Computed values

At the r²SCAN level, NaNbS2 (P6_3/mmc) (T = 600 K) shows a cubic anharmonic force as a percentage of the harmonic force at classical thermal displacements of 21, a four-phonon percentage of the total scattering rate of heat-carrying phonons of 13 and a Wigner coherence term as a percentage of total κ_L of 2.